Compound  Space group  Functional  Result
Li₂BaSiO₄ (lithium barium orthosilicate)  P6₃cm, no. 185  r2SCAN shifted to the HSE06 gap  refractive index extrapolated to infinite wavelength 1.69; ε_∞ 2.84; n at 589 nm 1.70; optical birefringence (λ → ∞) 0.001; Δn at 589 nm 0.001; V_d 59
Cd₂Sr₂NaSb₃  Pnma, no. 62  r2SCAN+rVV10 shifted to the HSE06 gap  refractive index extrapolated to infinite wavelength 3.41; ε_∞ 11.6; n at 589 nm 4.16; optical birefringence (λ → ∞) 0.083; Δn at 589 nm 0.140; direct-transition absorption onset at α = 1 × 10⁴ cm⁻¹ 1.03 eV
InAsO4·H2O  P-1  r2SCAN shifted to the HSE06 gap  refractive index extrapolated to infinite wavelength 1.73; ε_∞ 3.00; n at 589 nm 1.75; optical birefringence (λ → ∞) 0.030; Δn at 589 nm 0.030; V_d 47
AgAlTe2  I-42d  r2SCAN+rVV10 shifted to the HSE06 gap  refractive index extrapolated to infinite wavelength 2.72; ε_∞ 7.42; n at 589 nm 3.06; optical birefringence (λ → ∞) 0.032; Δn at 589 nm 0.025; direct-transition absorption onset at α = 1 × 10⁴ cm⁻¹ 2.30 eV